[r2SCAN] TiSi2 (Cmcm), one P atom captured by the Ti monovacancy, Ti vacancy creation plus P insertion beside 8 Si, chemical potentials set by P2 gas and pure titanium (remark: not checked against measurements): solution energy (without zero-point energy) = 3.61 eV, solution energy (with zero-point energy) = 3.63 eV
[optB86b-vdW on r2SCAN geometries] RuSi (Pm-3m), interstitial Nb (remark: not checked against measurements; it pushes an atom of Si off its site): solution energy (against bulk Nb) = 6.48 eV
[r2SCAN] an extra Rh atom in amorphous Y2Si2O7, charge +3, Fermi level at mid-gap, mean over cells' lowest sites (remark: not checked against measurements; a learned potential made the glass): solution energy (against bulk Rh) = 4.52 eV, solution energy (against a free Rh atom) = -0.89 eV
[RPBE on r2SCAN geometries] IrSi (Pnma), Ag on Si's site, rich limits set by the pure elements or spontaneous vacancies, ignoring other compounds (remark: not checked against measurements): solution energy (Ir-rich, Ag from bulk Ag) = 2.09 eV, solution energy (Si-rich, Ag from bulk Ag) = 3.42 eV
[optB86b-vdW on r2SCAN geometries] Zr (P63/mmc), interstitial Pd (remark: not checked against measurements): solution energy (against bulk Pd) = 0.85 eV
[optB86b-vdW on r2SCAN geometries] TaSi2 (P6222), K_{Ta} defect (remark: not checked against measurements): solution energy (against bulk K and bulk Ta) = 6.26 eV
[optB86b-vdW on r2SCAN geometries] Nb4N3 (I4/mmm), Mo_{Nb} defect, most stable of the symmetry-inequivalent sites (remark: not checked against measurements): solution energy (against bulk Mo and bulk Nb) = 1.03 eV
[rev-vdW-DF2 on r2SCAN+rVV10 geometries] a-Sc2O3, one N2 molecule, guest in the most stable position of one cell, its centre 2.19 Å from the nearest atom of the empty glass, nearest guest–host pair N–O at 2.36 Å (remark: not checked against measurements; a learned potential made the glass; bonds of the glass change; for the intact gas, which may also react with the glass): solution energy (from the free gas, negative if bound) = 1.09 eV
[r2SCAN] added Be atom in a-Ni50Zr50, inserted into the largest voids, then relaxed, average over sites (remark: not checked against measurements; a learned potential made the glass): solution energy (against bulk Be) = -0.11 eV
[r2SCAN+rVV10 on r2SCAN geometries] extra Y atom in phosphosilicate glass with one P to eight Si, charge state q = +3, electron chemical potential at midgap, average over the cells' most stable sites (remark: not checked against measurements; the glass is a bond-switching model): solution energy (against bulk Y) = -0.89 eV, solution energy (against a free Y atom) = -5.22 eV
[PBEsol on r2SCAN geometries] yttrium interstitial in amorphous hydrogenated silicon, 10 at.% hydrogen, charge state q = +3, electron chemical potential at midgap, average over the cells' most stable sites (remark: not checked against measurements; a learned potential made the glass; the glass settled further in some cells; this method may prefer other sites): solution energy (against bulk Y) = -0.41 eV, solution energy (against a free Y atom) = -5.02 eV
[PBEsol on r2SCAN geometries] Ni2Si (Pnma), vanadium at the Ni position, most favorable crystallographically distinct site, rich conditions limited only by the pure elements or spontaneous vacancies, no other intermetallics or compounds included (remark: not checked against measurements): solution energy (Ni-rich, V from bulk V) = 0.77 eV, solution energy (Si-rich, V from bulk V) = -0.17 eV
[r2SCAN] W2C (P-31m), Fe_{W} defect, element-rich limits at μi = μi(pure element) or where a vacancy formation energy reaches zero, other compounds neglected (remark: not checked against measurements): solution energy (W-rich, Fe from bulk Fe) = 0.48 eV, solution energy (C-rich, Fe from bulk Fe) = 0.44 eV
[optB86b-vdW on r2SCAN geometries] HfB2 (P6/mmm), Al on B's site (remark: not checked against measurements; may not be converged with the cell's size): solution energy (against bulk Al and bulk B) = 3.80 eV
[HSE06 on r2SCAN geometries] Si-rich a-SiN:H (13% H) containing one added La atom, charge state q = +1, electron chemical potential at midgap, average over the cells' most stable sites (remark: not checked against measurements; the glass is a bond-switching model): solution energy (against a free La atom) = -5.09 eV
[r2SCAN] Ta4N5 (I4/m), Ru_{Ta} defect (remark: not checked against measurements): solution energy (against bulk Ru and bulk Ta) = 3.74 eV